Computed values

r2SCAN on r2SCAN+rVV10 geometries gives intact adsorbed CF on bare CoSi2(111), ending in a Si-Co-Si trilayer (coverage 0.91 per nm²) (remark: at best metastable, as a reacted form is lower; a bond of the surface opens) a work function with the adsorbate of 5.42 eV.
r2SCAN on r2SCAN+rVV10 geometries gives reacted PCl3 (split into Cl2P (on Ir and O) and Cl (on Ir)) on Ir(111) surface with a 1/4 ML (2×2) oxygen overlayer in fcc hollow sites (adsorbed at a surface density of 0.98 × 10¹⁴ per cm²) (remark: other products may be lower) a work function with the adsorbate of 5.67 eV.